Computed values

According to SevenNet-0 (machine-learned potential), TiSb2P2 (space group Amm2) (remark: doubtful: it relaxed to a cell whose proportions differ from the given one's by over 8%) has a formation enthalpy of -0.27 eV/atom.
According to DFT-PBEsol, the (11-20) In3Ga2As2Sb3 surface (space group R3m) (6.6 Å thick film) has a CBM depth below vacuum of 4.57 eV.
According to DFT-r2SCAN, the (001) ScTi5Co6 surface (space group Immm) (12.6 Å thick film) (remark: doubtful) has a near-Fermi-level density of states (DOS, window half-width ≈ 0.2 eV) of 0.556 states/eV per atom, a spin polarization around the Fermi energy of 18.41 % and a maximum atom-resolved spin moment of 1.371 μB.
At the PBEsol+DMFT level, Pt5NiCu6 (space group Immm) shows a computed band gap Eg of 0.00 eV.
At the PET-OMat-S (machine-learned potential) level, Pb4S2SeTe (space group C2/m) shows an atomic volume of 29.8 Å^3/atom.
At the DFT-HSE06 level, Sc2Fe3Al (space group P63/mmc) shows a computed band gap Eg of 0.00 eV.
According to DFT-HSE06, Sc2O (space group I41/amd) (remark: doubtful: it includes the strain energy of another functional's geometry) has a formation enthalpy of -2.06 eV/atom.
According to DFT-PBEsol, In substituting for Ga in Sc4PdAu2Ga (space group R-3m) (1 in 4) has a near-Fermi-level density of states (DOS, window half-width ≈ 0.4 eV) of 0.753 states/eV per atom.
According to PBEsol+D3(BJ), a Si(Ge) center in Na2Ga2GeS6 (space group Fdd2) (1 of 4 replaced) (remark: doubtful: it includes the strain energy of another functional's geometry) has a ΔE_sub of -1.18 eV.
At the r2SCAN+D3(BJ)-ATM level, a Ga(Pt)^0 center in Ba2Pt6GaGe (space group R-3m) (30-atom simulation cell) shows a near-Fermi-level density of states (DOS, window half-width ≈ 0.4 eV) of 0.378 states/eV per atom.
According to r2SCAN+SOC, Ta substituting for Ti in Ti4CrGa3 (space group I4/mmm) (1 in 16) has a ΔE_sub of 0.88 eV.
According to optB88-vdW, Zr2TiNb3N6 (space group P3m1) has a near-Fermi-level density of states (DOS, window half-width ≈ 0.4 eV) of 0.359 states/eV per atom.